First-principles data

gaseous ZrCl3(OEt), name: trichloro(ethoxo)zirconium | binary-encounter-Bethe (BEB) theory on Hartree-Fock orbitals with an ωB97M-V threshold (remark: not checked against measurements) | total electron-impact ionization cross section at 12 eV 0.167 Å² | total electron-impact ionization cross section at 15 eV 1.79 Å²
gaseous BCl2(OSiH3), name: dichloro(siloxy)borane | binary-encounter-Bethe (BEB) theory on G0W0 levels//ωB97X-D3(BJ) (remark: not checked against measurements) | total electron-impact ionization cross section at 12 eV 0.0220 Å² | total electron-impact ionization cross section at 15 eV 1.39 Å² | total electron-impact ionization cross section at 20 eV 4.60 Å² | total electron-impact ionization cross section at 30 eV 9.23 Å² | total electron-impact ionization cross section at 50 eV 12.9 Å² | total electron-impact ionization cross section at 70 eV 13.7 Å²
gaseous BCl2(OtBu), name: (tert-butoxy)dichloroborane | binary-encounter-Bethe (BEB) theory on G0W0 levels//ωB97X-D3(BJ) (remark: not checked against measurements) | total electron-impact ionization cross section at 12 eV 0.149 Å² | total electron-impact ionization cross section at 15 eV 1.99 Å² | total electron-impact ionization cross section at 20 eV 6.74 Å² | total electron-impact ionization cross section at 30 eV 13.8 Å² | total electron-impact ionization cross section at 50 eV 19.7 Å² | total electron-impact ionization cross section at 70 eV 21.0 Å²
gaseous CO(OH)2, name: carbonic acid | binary-encounter-Bethe (BEB) theory on G0W0 levels//ωB97X-D3(BJ) (remark: not checked against measurements) | total electron-impact ionization cross section at 12 eV 0.00963 Å² | total electron-impact ionization cross section at 15 eV 0.365 Å² | total electron-impact ionization cross section at 20 eV 1.44 Å² | total electron-impact ionization cross section at 30 eV 3.54 Å² | total electron-impact ionization cross section at 50 eV 5.75 Å² | total electron-impact ionization cross section at 70 eV 6.58 Å²
gaseous CoCl2(OH), name: dichloro(hydroxo)cobalt | binary-encounter-Bethe (BEB) theory on Hartree-Fock orbitals with an ωB97M-V threshold (remark: not checked against measurements) | total electron-impact ionization cross section at 12 eV 0.0113 Å²
gaseous ZrBr4, name: zirconium tetrabromide | binary-encounter-Bethe (BEB) theory on G0W0 levels//ωB97X-D3(BJ) (remark: not checked against measurements) | total electron-impact ionization cross section at 12 eV 0.542 Å² | total electron-impact ionization cross section at 15 eV 4.43 Å² | total electron-impact ionization cross section at 20 eV 10.0 Å² | total electron-impact ionization cross section at 30 eV 16.4 Å² | total electron-impact ionization cross section at 50 eV 20.6 Å² | total electron-impact ionization cross section at 70 eV 20.8 Å²
gaseous Si2Cl6, name: hexachlorodisilane (HCDS) | binary-encounter-Bethe (BEB) theory on G0W0 levels//ωB97X-D3(BJ) (remark: not checked against measurements) | total electron-impact ionization cross section at 12 eV 0.135 Å² | total electron-impact ionization cross section at 15 eV 2.73 Å² | total electron-impact ionization cross section at 20 eV 9.06 Å² | total electron-impact ionization cross section at 30 eV 17.6 Å² | total electron-impact ionization cross section at 50 eV 24.1 Å² | total electron-impact ionization cross section at 70 eV 25.1 Å²